r2SCAN run on Au2 In1 U1 (space group #225) finished: imaginary part of the interband dielectric function at 0.5 eV = 64, imaginary part of the interband dielectric function at 0.75 eV = 70, imaginary part of the interband dielectric function at 1 eV = 58, imaginary part of the interband dielectric function at 1.25 eV = 41, imaginary part of the interband dielectric function at 1.5 eV = 31, imaginary part of the interband dielectric function at 2 eV = 14
r2SCAN run on Au1 Nb1 Zr2 (space group #123) finished: imaginary part of the interband dielectric function at 3 eV = 12, imaginary part of the interband dielectric function at 5 eV = 9.9
r2SCAN run on In3 Mg1 Zr2 (space group #65) finished: imaginary part of the interband dielectric function at 0.5 eV = 28, imaginary part of the interband dielectric function at 0.75 eV = 21, imaginary part of the interband dielectric function at 1 eV = 21, imaginary part of the interband dielectric function at 1.25 eV = 23, imaginary part of the interband dielectric function at 1.5 eV = 20, imaginary part of the interband dielectric function at 2 eV = 19
r2SCAN run on Ga2 Mg1 Ti2 (space group #127) finished: imaginary part of the interband dielectric function at 0.5 eV = 45, imaginary part of the interband dielectric function at 0.75 eV = 42, imaginary part of the interband dielectric function at 1 eV = 41, imaginary part of the interband dielectric function at 1.25 eV = 35, imaginary part of the interband dielectric function at 1.5 eV = 28, imaginary part of the interband dielectric function at 2 eV = 17
r2SCAN+U run on Fe1 Hf1 O6 Sr2 (space group #225) finished: imaginary part of the interband dielectric function at 3 eV = 0.67, imaginary part of the interband dielectric function at 5 eV = 1.4
r2SCAN run on Ag4 Ba2 In3 Mg1 (space group #115) finished: imaginary part of the interband dielectric function at 3 eV = 5.4, imaginary part of the interband dielectric function at 5 eV = 4.7
r2SCAN run on RhPd2Zn3Ga3 (space group P-62m) finished: imaginary part of the interband dielectric function at 3 eV = 13, imaginary part of the interband dielectric function at 5 eV = 8.7
r2SCAN run on Ga16 Mg13 (space group #217) finished: imaginary part of the interband dielectric function at 3 eV = 11, imaginary part of the interband dielectric function at 5 eV = 1.8
r2SCAN run on Au2 Pd4 Y1 (space group #139) finished: imaginary part of the interband dielectric function at 0.5 eV = 69, imaginary part of the interband dielectric function at 0.75 eV = 56, imaginary part of the interband dielectric function at 1 eV = 42, imaginary part of the interband dielectric function at 1.25 eV = 29, imaginary part of the interband dielectric function at 1.5 eV = 22, imaginary part of the interband dielectric function at 2 eV = 18
r2SCAN run on Cu2 In1 Ru1 Y4 (space group #166) finished: imaginary part of the interband dielectric function at 3 eV = 13, imaginary part of the interband dielectric function at 5 eV = 7.8
r2SCAN run on Ba1 Cu1 Ge2 Si1 Sr1 (space group #69) finished: imaginary part of the interband dielectric function at 3 eV = 13, imaginary part of the interband dielectric function at 5 eV = 6.9
r2SCAN run on Hf4Mn (space group I4/m) finished: imaginary part of the interband dielectric function at 3 eV = 20, imaginary part of the interband dielectric function at 5 eV = 8.9
r2SCAN run on VZn2 (space group I4/mmm) finished: imaginary part of the interband dielectric function at 3 eV = 22, imaginary part of the interband dielectric function at 5 eV = 7.5
r2SCAN run on Pt5 Zr1 (space group #65) finished: imaginary part of the interband dielectric function at 3 eV = 19, imaginary part of the interband dielectric function at 5 eV = 9.7
r2SCAN run on La1 Pd3 Sc2 (space group #123) finished: imaginary part of the interband dielectric function at 0.5 eV = 44, imaginary part of the interband dielectric function at 0.75 eV = 29, imaginary part of the interband dielectric function at 1 eV = 27, imaginary part of the interband dielectric function at 1.25 eV = 24, imaginary part of the interband dielectric function at 1.5 eV = 19, imaginary part of the interband dielectric function at 2 eV = 11
r2SCAN run on Cu15 La2 Zn2 (space group #166) finished: imaginary part of the interband dielectric function at 0.5 eV = 144, imaginary part of the interband dielectric function at 0.75 eV = 78, imaginary part of the interband dielectric function at 1 eV = 55, imaginary part of the interband dielectric function at 1.25 eV = 34, imaginary part of the interband dielectric function at 1.5 eV = 21, imaginary part of the interband dielectric function at 2 eV = 11
r2SCAN run on Ag2 Au2 Ga3 (space group #12) finished: imaginary part of the interband dielectric function at 3 eV = 12, imaginary part of the interband dielectric function at 5 eV = 4.1
r2SCAN run on LaPd2SbAs (space group P4/nmm) finished: imaginary part of the interband dielectric function at 3 eV = 11, imaginary part of the interband dielectric function at 5 eV = 7.7
r2SCAN run on Ba3 Cu2 Zn1 (space group #123) finished: imaginary part of the interband dielectric function at 0.5 eV = 38, imaginary part of the interband dielectric function at 0.75 eV = 11, imaginary part of the interband dielectric function at 1 eV = 7.9, imaginary part of the interband dielectric function at 1.25 eV = 11, imaginary part of the interband dielectric function at 1.5 eV = 10, imaginary part of the interband dielectric function at 2 eV = 5.8
r2SCAN run on Ag4 Ca3 Sc1 (space group #123) finished: imaginary part of the interband dielectric function at 3 eV = 4.2, imaginary part of the interband dielectric function at 5 eV = 3.8
r2SCAN run on Al1 Hf1 Pt1 Ru1 (space group #119) finished: imaginary part of the interband dielectric function at 0.5 eV = 9.4, imaginary part of the interband dielectric function at 0.75 eV = 11, imaginary part of the interband dielectric function at 1 eV = 12, imaginary part of the interband dielectric function at 1.25 eV = 12, imaginary part of the interband dielectric function at 1.5 eV = 12, imaginary part of the interband dielectric function at 2 eV = 19
r2SCAN run on Cu1 Ge1 Ni4 (space group #12) finished: imaginary part of the interband dielectric function at 0.5 eV = 83, imaginary part of the interband dielectric function at 0.75 eV = 53, imaginary part of the interband dielectric function at 1 eV = 41, imaginary part of the interband dielectric function at 1.25 eV = 28, imaginary part of the interband dielectric function at 1.5 eV = 21, imaginary part of the interband dielectric function at 2 eV = 15
r2SCAN run on Ag1 Al1 Zn1 (space group #44) finished: imaginary part of the interband dielectric function at 0.5 eV = 48, imaginary part of the interband dielectric function at 0.75 eV = 55, imaginary part of the interband dielectric function at 1 eV = 62, imaginary part of the interband dielectric function at 1.25 eV = 46, imaginary part of the interband dielectric function at 1.5 eV = 29, imaginary part of the interband dielectric function at 2 eV = 20
r2SCAN run on CuAg2Au2Zn (space group Pmc21) finished: imaginary part of the interband dielectric function at 0.5 eV = 159, imaginary part of the interband dielectric function at 0.75 eV = 89, imaginary part of the interband dielectric function at 1 eV = 34, imaginary part of the interband dielectric function at 1.25 eV = 16, imaginary part of the interband dielectric function at 1.5 eV = 9.2, imaginary part of the interband dielectric function at 2 eV = 4.8
r2SCAN run on hexagonal Fe2P finished: imaginary part of the interband dielectric function at 3 eV = 16, imaginary part of the interband dielectric function at 5 eV = 8.9
r2SCAN run on Li1 Pb1 Pd2 (space group #225) finished: imaginary part of the interband dielectric function at 3 eV = 6.5, imaginary part of the interband dielectric function at 5 eV = 6.0
r2SCAN+rVV10 run on Li1 Rb1 Se2 Tl1 (space group #12) finished: imaginary part of the interband dielectric function at 3 eV = 3.4, imaginary part of the interband dielectric function at 5 eV = 5.3
r2SCAN run on HfCoNiZn (space group F-43m) finished: imaginary part of the interband dielectric function at 0.5 eV = 51, imaginary part of the interband dielectric function at 0.75 eV = 33, imaginary part of the interband dielectric function at 1 eV = 28, imaginary part of the interband dielectric function at 1.25 eV = 30, imaginary part of the interband dielectric function at 1.5 eV = 23, imaginary part of the interband dielectric function at 2 eV = 21
r2SCAN+rVV10 run on Bi4 Cu1 Ni2 (space group #63) finished: imaginary part of the interband dielectric function at 3 eV = 17, imaginary part of the interband dielectric function at 5 eV = 8.9
r2SCAN run on As1 Zr2 (space group #139) finished: imaginary part of the interband dielectric function at 0.5 eV = 72, imaginary part of the interband dielectric function at 0.75 eV = 39, imaginary part of the interband dielectric function at 1 eV = 35, imaginary part of the interband dielectric function at 1.25 eV = 29, imaginary part of the interband dielectric function at 1.5 eV = 27, imaginary part of the interband dielectric function at 2 eV = 19
r2SCAN run on Sc2PtSb (space group Amm2) finished: imaginary part of the interband dielectric function at 3 eV = 14, imaginary part of the interband dielectric function at 5 eV = 9.3
r2SCAN run on Mg1 Ni1 (space group #221) finished: imaginary part of the interband dielectric function at 0.5 eV = 41, imaginary part of the interband dielectric function at 0.75 eV = 30, imaginary part of the interband dielectric function at 1 eV = 24, imaginary part of the interband dielectric function at 1.25 eV = 21, imaginary part of the interband dielectric function at 1.5 eV = 18, imaginary part of the interband dielectric function at 2 eV = 10